DFT results

PBEsol+DMFT run on TiIrBi intermetallic (space group #216), at the lattice parameters of TiCoBi finished: largest local d moment surviving at long times in the paramagnet = 0.028 μB, largest instantaneous d-electron local moment = 1.564 μB
BEEF-vdW run on copper titanium telluride (Cu₄TiTe₄) (space group #121) finished: V/N = 25 Å³ per atom
TPSSh run on strontium silver arsenide (Sr₂AgAs) (space group #166) finished: calculated smallest direct gap = 1.003 eV
GGA-PBEsol run on TaPt₂Ag intermetallic (space group #139), at the lattice parameters of HfPt₂Ag finished: density of states within about 0.2 eV of the Fermi energy = 0.550 states/eV per atom, Fermi-surface average of vF = 2.727 10⁵ m/s, orientationally averaged unscreened plasma frequency = 2.952 eV, ab-plane unscreened plasma frequency = 2.891 eV, ωp ∥ c = 3.071 eV, orientation-averaged ρλ product = 21.14 10⁻¹⁶ Ω m²